First-principles data

Within PBEsol on HSE06 geometries, the (C_O + Sn_Hf) complex in monoclinic hafnium dioxide (P2_1/c) (charge +1, spin 1/2, on the O site with 3 Hf at a mean 2.08 Å, about C1 symmetry, nucleus: Hf with 7 O at 2.04 to 2.25 Å, 3.07 Å from the atom with the most spin) (remark: this charge is never the stable one) is found to have a net spin on the atom (in its Voronoi cell) of 0.009 electrons.